DFT results

## C2MgN3Ti4 (Immm), (105) face
r²SCAN results
surface energy: 1.5 J/m2

## BaUO4 (Pbcm)
HSE06 results
computed Eg (direct): 4.04 eV